Simulation summary

PBE predicts that GeMg₂O₈SiZn₂ (space group Imm2) has an electron effective mass m* of 0.29 m0.